| crystal | symmetry | system | functional | remark | result |
|---|---|---|---|---|---|
| monoclinic La4Pd2Ag5 intermetallic | P2/m | - | r²SCAN | - | a-axis length 7.503 Å; length of lattice vector b 3.978 Å; unit-cell parameter c 9.236 Å; D_calc 7.907 g/cm³; average nearest-neighbor distance 2.902 Å; conventional unit cell angle β 94.80 ° |
| rhombohedral potassium sodium iron chloride (K3NaFeCl6) | R-3c | - | PBEsol | - | maximum site-projected spin moment 3.498 Bohr magnetons |
| monoclinic Pt2CuAgBi4 intermetallic | P2/m | - | PBEsol | - | near-Fermi-level density of states (DOS, window half-width ≈ 0.4 eV) 0.398 states/eV per atom; excess enthalpy over a mechanical mixture of P-3m1 PtAgBi2 and P-3m1 PtCuBi2 13.30 meV/atom |
| orthorhombic thallium cadmium bromide (TlCdBr3) | Pnma | (0 0 1) surface, 7.6 Å thick film | WC | - | IP 6.34 eV |
| orthorhombic MgCd2SSe2 | Imm2 | - | PBEsol | - | bulk elastic modulus 53 GPa |
| rhombohedral LiLuC2O6 | R-3 | Hg atom occupying a Li lattice site, 1 of 4 replaced | PBEsol | - | substitution energy E_sub 5.33 eV |
| tetragonal Ge3Si5 | I-42m | Sn atom occupying a Ge lattice site (site 1 of 2), 1 of 24 replaced | optB88-vdW | doubtful: it includes the strain energy of another functional's geometry | substitution energy E_sub 0.43 eV |
| A15 Nb3Si | Pm-3n | Ga substituting for Si, 1 in 8 | HSE06 | - | near-Fermi-level density of states (DOS, window half-width ≈ 0.4 eV) 0.863 states/eV per atom |
| orthorhombic calcium copper aluminum germanide (Ca2Cu4AlGe3) | C222 | Ag atom occupying a Cu lattice site (site 3 of 3), 1 of 12 replaced | PBEsol | - | near-Fermi-level density of states (DOS, window half-width ≈ 0.4 eV) 0.387 states/eV per atom |
| Ti3Nb13 | Amm2 | Mo substituting for Ti (next to 12 Nb and 2 Ti), 1 in 6 | r²SCAN+SOC | doubtful: it includes the strain energy of another functional's geometry | substitution energy E_sub -0.38 eV |
| Hf2Zr2MoC5 | R3m | neutral C vacancy (site 4 of 5), 30-atom cell, from the pure elements | r²SCAN+D3(BJ)-ATM | - | formation energy E_f -0.31 eV |
| monoclinic Ta3WS7Se | Cm | Cl atom occupying a S lattice site (site 2 of 7), 1 of 21 replaced | r²SCAN+D3(BJ) | - | near-Fermi-level density of states (DOS, window half-width ≈ 0.4 eV) 0.465 states/eV per atom |
| monoclinic La3Ag2Al4 intermetallic | C2/m | - | MS0 | doubtful: it includes the strain energy of another functional's geometry | formation enthalpy -0.49 eV per atom |
| monoclinic Ga2AlNP2 | Cm | neutral P self-interstitial, 36-site supercell, all Δμ = 0 relative to the elemental phases | HSE06 | doubtful: it includes the strain energy of another functional's geometry | formation energy E_f -1.68 eV |
| rhombohedral YRh2PdGa4 intermetallic | R-3m | (11-20) surface, 10.5 Å thick film | r²SCAN | - | theoretical E_gap 0.00 eV |
| rhombohedral francium potassium chloride (FrKCl2) | R-3m | Ba atom occupying a K lattice site, 1 of 7 replaced | BEEF-vdW | doubtful: the moment doesn't fit the electron count, so bands are partly filled on this k-mesh | net spin magnetic moment per cell 0.749 Bohr magnetons; maximum site-projected spin moment 0.051 Bohr magnetons |